| Formula | Symmetry | Case | Method | Remark | Result |
|---|---|---|---|---|---|
| baddeleyite-type hafnium dioxide | - | aluminum-for-hafnium substitution (AlHf), μ_tot(q = +1) = 2 μB, μ_tot(q = 0) = 1 μB | HISS | the same atoms are lower as another defect; such values missed their lab check | reorganization energy in charge state +1, from the optimized geometry of charge state 0 1.27 eV; Huang–Rhys factor on the q = +1 potential energy surface, starting from the q = 0 structure 38; energy of the effective phonon mode at charge +1, 1D configuration coordinate for the +1/0 transition 29 meV; reorganization energy in charge state 0, from the optimized geometry of charge state +1 1.40 eV; Huang–Rhys factor on the q = 0 potential energy surface, starting from the q = +1 structure 39; energy of the effective phonon mode at charge 0, 1D configuration coordinate for the +1/0 transition 32 meV |
| wurtzite gallium(III) nitride | P63mc, #186 | scandium–hydrogen defect pair (Sc_Ga–H_i), μ_tot(q = 0) = 1 μB, μ_tot(q = -1) = 0 μB | DD-r²SCAN | one charge is never the lowest (negative U); the pair isn't bound at some charges; such values missed their lab check | reorganization energy in charge state 0, from the optimized geometry of charge state -1 0.84 eV; Huang–Rhys factor on the q = 0 potential energy surface, starting from the q = -1 structure 19; energy of the effective phonon mode at charge 0, 1D configuration coordinate for the 0/-1 transition 40 meV; reorganization energy in charge state -1, from the optimized geometry of charge state 0 1.14 eV; Huang–Rhys factor on the q = -1 potential energy surface, starting from the q = 0 structure 23; energy of the effective phonon mode at charge -1, 1D configuration coordinate for the 0/-1 transition 47 meV |
| bixbyite In2O3 | Ia-3 | vacancy of O, net spin 0 μB at charge +2 and 1 μB at charge +1 | DD-r²SCAN | such values missed their lab check | reorganization energy in charge state +2, from the optimized geometry of charge state +1 0.73 eV; Huang–Rhys factor on the q = +2 potential energy surface, starting from the q = +1 structure 24; energy of the effective phonon mode at charge +2, 1D configuration coordinate for the +2/+1 transition 24 meV; energy of the effective phonon mode at charge +1, 1D configuration coordinate for the +2/+1 transition 20 meV |
| c-silicon | - | gold interstitial (Au_i), μ_tot(q = +1) = 0 μB, μ_tot(q = 0) = 1 μB | DD-r²SCAN | one charge is never the lowest (negative U); from an extrapolated curve; such values missed their lab check | reorganization energy in charge state 0, from the optimized geometry of charge state +1 0.14 eV |
| wurtzite aluminum nitride | P63mc, #186 | yttrium–vacancy defect pair (YAl–VAl), spin magnetic moments of 1 and 0 μB in charge states -2 and -3, respectively, metastable in charge state -2 | HISS | such values missed their lab check | reorganization energy in charge state -2, from the optimized geometry of charge state -3 0.90 eV; Huang–Rhys factor on the q = -2 potential energy surface, starting from the q = -3 structure 20; energy of the effective phonon mode at charge -2, 1D configuration coordinate for the -2/-3 transition 39 meV; reorganization energy in charge state -3, from the optimized geometry of charge state -2 0.99 eV; Huang–Rhys factor on the q = -3 potential energy surface, starting from the q = -2 structure 19; energy of the effective phonon mode at charge -3, 1D configuration coordinate for the -2/-3 transition 46 meV |
| beta-silicon nitride | P63/m, #176 | iron interstitial (Fe_i), μ_tot(q = +1) = 3 μB, μ_tot(q = 0) = 2 μB | DD-r²SCAN | such values missed their lab check | reorganization energy in charge state +1, from the optimized geometry of charge state 0 0.56 eV; Huang–Rhys factor on the q = +1 potential energy surface, starting from the q = 0 structure 6.1; energy of the effective phonon mode at charge +1, 1D configuration coordinate for the +1/0 transition 78 meV; reorganization energy in charge state 0, from the optimized geometry of charge state +1 0.53 eV; Huang–Rhys factor on the q = 0 potential energy surface, starting from the q = +1 structure 6.0; energy of the effective phonon mode at charge 0, 1D configuration coordinate for the +1/0 transition 75 meV |
| α-quartz silicon dioxide | P3221, #154 | tellurium-for-oxygen substitution (TeO), μ_tot(q = +3) = 1 μB, μ_tot(q = +2) = 2 μB | HISS | it has rearranged away from the named sites; an unsure charge correction; such values missed their lab check | reorganization energy in charge state +3, from the optimized geometry of charge state +2 2.05 eV; Huang–Rhys factor on the q = +3 potential energy surface, starting from the q = +2 structure 72; energy of the effective phonon mode at charge +3, 1D configuration coordinate for the +3/+2 transition 25 meV; reorganization energy in charge state +2, from the optimized geometry of charge state +3 2.53 eV; Huang–Rhys factor on the q = +2 potential energy surface, starting from the q = +3 structure 160; energy of the effective phonon mode at charge +2, 1D configuration coordinate for the +3/+2 transition 14 meV |
| hexagonal lanthanum(III) oxide | P-3m1, #164 | aluminum-for-lanthanum substitution (AlLa), μ_tot(q = 0) = 0 μB, μ_tot(q = -1) = 1 μB | DD-r²SCAN | depends on the cell's size; such values missed their lab check | reorganization energy in charge state 0, from the optimized geometry of charge state -1 1.09 eV; Huang–Rhys factor on the q = 0 potential energy surface, starting from the q = -1 structure 33; energy of the effective phonon mode at charge 0, 1D configuration coordinate for the 0/-1 transition 28 meV; energy of the effective phonon mode at charge -1, 1D configuration coordinate for the 0/-1 transition 27 meV |
| 4H-SiC | P63mc | Ti on Si's site next to a vacancy of C, on the hexagonal site of C and the quasi-cubic site of Si, net spin 1 μB at charge -1 and 0 μB at charge -2 | DFT-HSE06 | such values missed their lab check | reorganization energy in charge state -1, from the optimized geometry of charge state -2 0.43 eV; Huang–Rhys factor on the q = -1 potential energy surface, starting from the q = -2 structure 7.9; energy of the effective phonon mode at charge -1, 1D configuration coordinate for the -1/-2 transition 48 meV; reorganization energy in charge state -2, from the optimized geometry of charge state -1 0.43 eV; Huang–Rhys factor on the q = -2 potential energy surface, starting from the q = -1 structure 7.6; energy of the effective phonon mode at charge -2, 1D configuration coordinate for the -1/-2 transition 49 meV |
| alpha-aluminium oxide | R-3c, #167 | oxygen vacancy defect (VO), μ_tot(q = 0) = 0 μB, μ_tot(q = -1) = 1 μB | HISS | one charge is never the lowest (negative U); such values missed their lab check | reorganization energy in charge state 0, from the optimized geometry of charge state -1 2.02 eV; Huang–Rhys factor on the q = 0 potential energy surface, starting from the q = -1 structure 45; energy of the effective phonon mode at charge 0, 1D configuration coordinate for the 0/-1 transition 39 meV; energy of the effective phonon mode at charge -1, 1D configuration coordinate for the 0/-1 transition 37 meV; PL band width W(0 K) for hole capture by the -1 state 0.73 eV |
| diamond-cubic germanium | - | nitrogen–silicon defect pair (NGe–SiGe), μ_tot(q = 0) = 1 μB, μ_tot(q = -1) = 0 μB | HISS | such values missed their lab check | reorganization energy in charge state 0, from the optimized geometry of charge state -1 0.37 eV; Huang–Rhys factor on the q = 0 potential energy surface, starting from the q = -1 structure 24; energy of the effective phonon mode at charge 0, 1D configuration coordinate for the 0/-1 transition 15 meV; reorganization energy in charge state -1, from the optimized geometry of charge state 0 0.34 eV; Huang–Rhys factor on the q = -1 potential energy surface, starting from the q = 0 structure 22; energy of the effective phonon mode at charge -1, 1D configuration coordinate for the 0/-1 transition 16 meV |
| monoclinic zirconium oxide | - | oxygen vacancy defect (VO), on O bonded to 3 Zr at 2.09 Å on average, magnetization 1 μB per cell at charge +1 and 0 μB per cell at charge 0, not the lowest-energy form at charge 0 | DFT-HSE06 | such values missed their lab check | reorganization energy in charge state +1, from the optimized geometry of charge state 0 0.94 eV; Huang–Rhys factor on the q = +1 potential energy surface, starting from the q = 0 structure 24; energy of the effective phonon mode at charge +1, 1D configuration coordinate for the +1/0 transition 33 meV; reorganization energy in charge state 0, from the optimized geometry of charge state +1 0.86 eV; Huang–Rhys factor on the q = 0 potential energy surface, starting from the q = +1 structure 22; energy of the effective phonon mode at charge 0, 1D configuration coordinate for the +1/0 transition 30 meV |